PET-OMAD-S (machine-learned potential) gives Ta2WV (P4/mmm) a Voigt–Reuss–Hill shear modulus of 37.72 GPa, a polycrystalline Young's modulus (Hill) of 106.3 GPa, an elastic stiffness c11 of 249.3 GPa, an elastic stiffness c12 of 167.8 GPa, an elastic stiffness c13 of 167.3 GPa and an elastic stiffness c33 of 254.5 GPa. PET-OMAD-S+D3(BJ) (machine-learned potential) gives Zn3Se2Te (C222) a Voigt–Reuss–Hill shear modulus of 26.43 GPa, a polycrystalline Young's modulus (Hill) of 69.51 GPa, a Poisson's ratio (Hill) of 0.315, a longitudinal sound velocity vl (polycrystalline) of 4.141 km s⁻¹, an isotropic aggregate VS of 2.152 km s⁻¹ and a Debye characteristic temperature from elastic data of 250.8 K. MACE-MPA-0 (machine-learned potential) predicts that Ta4W3Al (Pmmm) has a Voigt–Reuss–Hill shear modulus of 81.94 GPa, a polycrystalline Young's modulus (Hill) of 221.8 GPa, a Poisson's ratio (Hill) of 0.354, a longitudinal sound velocity vl (polycrystalline) of 4.757 km s⁻¹, an isotropic aggregate VS of 2.263 km s⁻¹ and a Debye characteristic temperature from elastic data of 295.4 K. PET-OMAD-S (machine-learned potential) gives GaAl4Sb5 (I-4m2) a Voigt–Reuss–Hill shear modulus of 28.59 GPa, a polycrystalline Young's modulus (Hill) of 71.37 GPa, an elastic stiffness c11 of 91.10 GPa, an elastic stiffness c12 of 16.10 GPa, an elastic stiffness c13 of 34.36 GPa and an elastic stiffness c33 of 73.64 GPa. SevenNet-l3i5 (machine-learned potential) gives MgGa2O3Se (P1) a Voigt–Reuss–Hill shear modulus of 29.29 GPa, a polycrystalline Young's modulus (Hill) of 77.11 GPa, a Poisson's ratio (Hill) of 0.317, a longitudinal sound velocity vl (polycrystalline) of 5.040 km s⁻¹, an isotropic aggregate VS of 2.611 km s⁻¹ and a Debye characteristic temperature from elastic data of 344.9 K. SevenNet-l3i5 (machine-learned potential) predicts that TiHfNiAu (P4mm) has a Voigt–Reuss–Hill shear modulus of 40.24 GPa, a polycrystalline Young's modulus (Hill) of 109.9 GPa, an elastic stiffness c11 of 183.9 GPa, an elastic stiffness c12 of 128.8 GPa, an elastic stiffness c13 of 103.8 GPa and an elastic stiffness c33 of 184.8 GPa. PET-OMAD-S (machine-learned potential) predicts that TaTi2Mo5 (I4/mmm) has a Voigt–Reuss–Hill shear modulus of 46.02 GPa, a polycrystalline Young's modulus (Hill) of 128.0 GPa, an elastic stiffness c11 of 255.3 GPa, an elastic stiffness c12 of 185.2 GPa, an elastic stiffness c13 of 146.0 GPa and an elastic stiffness c33 of 284.0 GPa. GGA-PBEsol gives In4GeO8 (C2/m) a Voigt–Reuss–Hill shear modulus of 40.63 GPa, a polycrystalline Young's modulus (Hill) of 102.0 GPa, a Poisson's ratio (Hill) of 0.255, a longitudinal sound velocity vl (polycrystalline) of 4.411 km s⁻¹ and an isotropic aggregate VS of 2.528 km s⁻¹.